DFT results

According to DSH, ScSbO₄ (space group P2₁/c) has a calculated Eg (direct) of 5.312 eV. According to hybrid DFT (HSE06), GaBP₂ (space group P-4m2) (P = 4 GPa) has a calculated energy band gap of 1.02 eV.